Calculated properties

With r²SCAN+SOC, we obtain for the (10-10) surface of β-SrCN2 (R-3m) (4.6 Å film) a calculated E$_{gap}$ of 2.63 eV.